r²SCAN run on chalcopyrite lithium gallium telluride finished: electronic dielectric permittivity ε_el (r2SCAN meta-GGA) = 6.63
r²SCAN run on RbBi2IF6 (space group C2) finished: electronic dielectric permittivity ε_el (r2SCAN meta-GGA) = 3.56